DFT results

Task: estimate the r²SCAN result for the (100) surface plane of Hf$_{2}$Au$_{3}$ (P4/nmm, #129) (slab thickness = 5.3 Å).
Answer: surface energy 2.02 J/m²

Q: What does PET-OMat-S (machine-learned potential) give for the (11-20) surface plane of Ni$_{3}$Fe (R-3m, #166) (slab thickness = 4.9 Å)?
A: The surface energy is 2.40 J/m².

Q: What does GGA-PBEsol give for the (010) surface plane of RbGaP (C2/m, #12) (slab thickness = 4.0 Å)?
A: The surface energy is 0.38 J/m².

Task: estimate the HSE result for the (010) surface plane of SrSnS$_{2}$ (Cm, #8) (slab thickness = 11.7 Å).
Answer: surface energy 0.16 J/m²

Q: What does GGA-PBEsol give for the (010) surface plane of Ga$_{2}$Al$_{2}$NP$_{3}$ (Cm, #8) (slab thickness = 5.5 Å)?
A: The surface energy is 0.95 J/m².

Q: What does r²SCAN give for the (110) surface of Mg3TiNi4 (P4/mmm) (4.2 Å film)?
A: The surface energy is 1.34 J/m².

Task: estimate the PET-MAD-S 1.6+D3(BJ) (machine-learned potential) result for the (11-20) surface plane of In$_{5}$NP$_{4}$ (R3m, #160) (slab thickness = 8.1 Å).
Answer: surface energy 0.74 J/m²

Task: estimate the r²SCAN result for the (010) surface plane of LiO$_{3}$ (lithium ozonide) (Imm2, #44) (slab thickness = 7.5 Å).
Answer: surface energy 0.56 J/m²

Q: What does GGA-PBEsol give for the (001) surface of Fr5HF4 (I4/m) (12.3 Å film)?
A: The surface energy is 0.11 J/m².

Q: What does optB88-vdW give for the (010) surface plane of Ca$_{4}$AgCuN$_{2}$ (Amm2, #38) (slab thickness = 3.5 Å) (remark: doubtful: it includes the strain energy of another functional's geometry)?
A: The surface energy is 0.99 J/m².

Task: estimate the GGA-PBEsol result for the (110) surface plane of Rb$_{2}$Te$_{5}$ (C2/m, #12) (slab thickness = 20.2 Å).
Answer: surface energy 0.15 J/m²

Task: estimate the PET-OMat-S (machine-learned potential) result for the (010) surface of Pb3Zn2S2Te3 (Cm) (8.2 Å film).
Answer: surface energy 0.19 J/m²

Task: estimate the PET-OMAD-S (machine-learned potential) result for the (10-10) surface plane of Hf$_{2}$TlC MAX phase (slab thickness = 8.6 Å).
Answer: surface energy 2.16 J/m²

Task: estimate the HSE12 result for the (11-20) surface plane of MoMnGaC (P-3m1, #164) (slab thickness = 5.9 Å) (remark: doubtful: it includes the strain energy of another functional's geometry).
Answer: surface energy 1.99 J/m²

Q: What does r²SCAN give for the (100) surface plane of Ir$_{8}$Rh (I4/mmm, #139) (slab thickness = 8.1 Å)?
A: The surface energy is 3.18 J/m².

Task: estimate the r²SCAN result for the (100) surface of LaBi2Sb2 (Cmcm) (6.7 Å film) (remark: doubtful: it includes the strain energy of another functional's geometry).
Answer: surface energy 0.42 J/m²

Q: What does r²SCAN give for the (110) surface plane of RuFeAl$_{2}$ (Fm-3m, #225) (slab thickness = 8.3 Å) (remark: doubtful: it includes the strain energy of another functional's geometry)?
A: The surface energy is 1.85 J/m².

Q: What does AM05 give for the (11-20) surface plane of LaFeSi$_{2}$ (R-3m, #166) (slab thickness = 7.8 Å) (remark: doubtful: it includes the strain energy of another functional's geometry)?
A: The surface energy is 1.64 J/m².

Task: estimate the GGA-PBEsol result for the (110) surface plane of Ta$_{2}$WMn (Fm-3m, #225) (slab thickness = 11.1 Å).
Answer: surface energy 3.13 J/m²

Q: What does HISS give for the (11-20) surface plane of Ca$_{3}$InO (P6$_{3}$/mmc, #194) (slab thickness = 13.7 Å) (remark: doubtful: it includes the strain energy of another functional's geometry)?
A: The surface energy is 0.87 J/m².

Task: estimate the SevenNet-0 (machine-learned potential) result for the (001) surface of orthorhombic LuFeO3 (Pnma) (10.1 Å film).
Answer: surface energy 1.25 J/m²

Q: What does HSE give for the (001) surface of TaPt2 (I4/mmm) (4.2 Å film) (remark: doubtful: it includes the strain energy of another functional's geometry)?
A: The surface energy is 2.60 J/m².

Q: What does WC give for the (11-20) surface plane of K$_{2}$AgAuTe$_{2}$ (P-6m2, #187) (slab thickness = 7.0 Å) (remark: doubtful: it includes the strain energy of another functional's geometry)?
A: The surface energy is 0.41 J/m².

Q: What does optB88-vdW give for the (11-20) surface plane of Hf$_{2}$TiSiC$_{4}$ (P3m1, #156) (slab thickness = 5.1 Å) (remark: doubtful: it includes the strain energy of another functional's geometry)?
A: The surface energy is 2.07 J/m².

Task: estimate the r2SCAN+rVV10 result for the (001) surface plane of NaCrF$_{6}$ (Fm-3m, #225) (slab thickness = 12.2 Å) (remark: doubtful: the reference from which the result counts may be unsound).
Answer: surface energy 0.04 J/m²

Q: What does HSE give for the (100) surface of Sb5Se5S2 (C2/m) (6.6 Å film) (remark: doubtful: it includes the strain energy of another functional's geometry)?
A: The surface energy is 0.24 J/m².

Q: What does PET-MAD-S 1.6 (machine-learned potential) give for the (10-11) surface of Cu3Al2 (R-3m) (7.0 Å film)?
A: The surface energy is 1.44 J/m².

Task: estimate the r2SCAN+SOC result for the (001) surface plane of Hf$_{2}$IrPd (Cmcm, #63) (slab thickness = 8.6 Å) (remark: doubtful: it includes the strain energy of another functional's geometry).
Answer: surface energy 1.94 J/m²

Task: estimate the HSE result for the (11-20) surface of KIrSe2 (R-3m) (9.7 Å film) (remark: doubtful: it includes the strain energy of another functional's geometry).
Answer: surface energy 0.80 J/m²

Q: What does DFT-LDA give for the (11-20) surface plane of MgSc$_{4}$PdCu$_{2}$ (R-3m, #166) (slab thickness = 7.0 Å) (remark: doubtful: it includes the strain energy of another functional's geometry)?
A: The surface energy is 1.53 J/m².

Task: estimate the PET-MAD-S 1.6 (machine-learned potential) result for the (100) surface of In2Ga3Sb5 (I-4m2) (8.9 Å film).
Answer: surface energy 0.50 J/m²

Q: What does MS-PBEl give for the (100) surface plane of BaPd$_{4}$Ge$_{4}$ (I4/m, #87) (slab thickness = 8.6 Å) (remark: doubtful: it includes the strain energy of another functional's geometry)?
A: The surface energy is 0.69 J/m².